Computed values

## NiAl (nickel monoaluminide) (Pm-3m), vacancy-mediated iron diffusion, on Ni's site, paired with a vacancy of Ni
r²SCAN results
remark: not checked against measurements
solute-vacancy binding energy (positive if they attract): 0.03 eV